DFT results

1. H elimination from cyclo[C(CH3)CH2CH2CHCH]* giving MeCpH* + H* on Ir(100), MeCpH: 1-methylcyclopentadiene: rev-vdW-DF2 C-H bond length in the transition state (breaking bond) 1.41 Å, rigid-slab imaginary frequency at the first-order saddle point, given as a positive number 653 1/cm, net Bader charge of the adsorbate at the transition state -0.10 e, zero-point energy contribution to the forward activation barrier -0.11 eV
2. the reaction HCOOH* → COOH* + H* on Mo(110) precovered with 1.8 CH2CHCHCH2 per nm², 1.12 nm² cell: rev-vdW-DF2 (remark: the layer has a lower arrangement that the search missed; the barrier may be too high, as the path starts above the reactants' lowest state) C-H bond length in the transition state (breaking bond) 1.43 Å, rigid-slab imaginary frequency at the first-order saddle point, given as a positive number 592 1/cm, net Bader charge of the adsorbate at the transition state -1.03 e, zero-point energy contribution to the forward activation barrier -0.14 eV